Q: What does r2SCAN meta-GGA give for interstitial C in zinc-blende GaAs [F-43m] (net spin 1 μB at charge +1 and 2 μB at charge 0, in a metastable form at charge +1) (remark: the spin is unsure; such values missed their lab check)?
A: The emission FWHM at 0 K for electron capture in charge state +1 is 0.13 eV.

Q: What does r2SCAN meta-GGA give for Nb on Hf's site next to interstitial H in monoclinic HfO2 [P21/c] (net spin 0 μB at charge 0 and 1 μB at charge -1) (remark: the host also self-traps holes; such values missed their lab check)?
A: The luminescence band width at 0 K for capture of a hole by the defect with charge -1 is 0.51 eV.

Q: What does DD-r2SCAN give for a Ge-on-La substitution in hexagonal lanthanum oxide (net spin 1 μB at charge -2 and 0 μB at charge -3) (remark: one charge is never the lowest (negative U); it has rearranged away from the named sites; the host also self-traps holes; such values missed their lab check)?
A: The luminescence band width at 0 K for capture of a hole by the defect with charge -3 is 0.41 eV.

Q: What does r2SCAN meta-GGA give for an As antisite on the Ga site in CuAu-I ordered InGaAs<sub>2</sub> (net spin 1 μB at charge +1 and 0 μB at charge 0) (remark: one charge would lose its carrier to a band; such values missed their lab check)?
A: The luminescence band width at 0 K for capture of a hole by the defect with charge 0 is 0.10 eV.

Task: estimate the r2SCAN meta-GGA result for a defect pair of a B-on-Si substitution and a Si antisite on the N site in β-silicon nitride [P6<sub>3</sub>/m, hexagonal] (on the N site with 3 Si neighbours at a mean 1.73 Å, net spin 1 μB at charge -1 and 0 μB at charge -2, in a metastable form at charge -2) (remark: one charge is never the lowest (negative U); the same atoms are lower as another defect; such values missed their lab check).
Answer: luminescence band width at 0 K for capture of a hole by the defect with charge -2 0.57 eV

Task: estimate the r2SCAN meta-GGA result for N on C's site next to a vacancy of Si in 4H-SiC [P63mc] (on the hexagonal site of C and the quasi-cubic site of Si, net spin 2 μB at charge -1 and 1 μB at charge -2) (remark: such values missed their lab check).
Answer: luminescence band width at 0 K for capture of a hole by the defect with charge -2 0.36 eV

Q: What does DD-r2SCAN give for Ca on Al's site next to interstitial H in wurtzite AlN [P63mc] (net spin 1 μB at charge +1 and 0 μB at charge 0) (remark: such values missed their lab check)?
A: The emission FWHM at 0 K for electron capture in charge state +1 is 0.57 eV.

Q: What does HISS give for interstitial N in monoclinic ZrO2 [P21/c] (net spin 1 μB at charge -2 and 0 μB at charge -3) (remark: one charge is never the lowest (negative U); such values missed their lab check)?
A: The emission FWHM at 0 K for electron capture in charge state -2 is 0.49 eV.